Calculated properties

| Formula | System | Theory | Remark | Result |
|---|---|---|---|---|
| W on Ga's site near the interface of amorphous Al2O3 on amorphous InGa3Zn2O8 | 0.6 Å into the amorphous InGa3Zn2O8 from interface 1 | HSE06 | one site in one model; one charge is only metastable; includes a wider rearrangement of the stack; an unsure charge correction | (+3/+2) charge transition level above the a-InGa₃Zn₂O₈ VBM 5.21 eV; (+3/+1) charge transition level above the a-InGa₃Zn₂O₈ VBM 4.20 eV |
| indium on the hafnium site near the interface of a-HfO₂ on a-InGa₃Zn₂O₈ | z = 1.8 Å into a-HfO₂ (z = 0 at interface 1), bonding neighbors: 6 O | HISS | one site in one model; a metastable level in HSE06; the same calculation in HSE06 missed its lab check | (0/-1) charge transition level above the a-InGa₃Zn₂O₈ VBM 2.03 eV |